Simulation summary

transition-state theory on r²SCAN+rVV10 (no better than guessing on published processes) gives the initial uptake of AsH3 with no inhibitor on bare Si(100), with buckled dimers (p(2×2)) versus amorphous Si2N2O with 1.7 NH2, 3.4 OH and 3.4 NH per nm² (P_prec = 10 Pa) (remark: this method missed its lab check on sticking probabilities; first steps on ideal surfaces, not a film's selectivity; one patch of a glass that a learned potential made; the limits are for a further step that takes 1 s or no time; the slab has a lower form; this approach missed its lab check on selectivity) a lower limit of log10 of the uptake rate on bare Si over that on Si2N2O (500 °C) of 12.8, a lower limit of log10 of the uptake rate on bare Si over that on Si2N2O (600 °C) of 10.0, a upper limit of log10 of the uptake rate on bare Si over that on Si2N2O (500 °C) of 15.2 and a upper limit of log10 of the uptake rate on bare Si over that on Si2N2O (600 °C) of 14.9.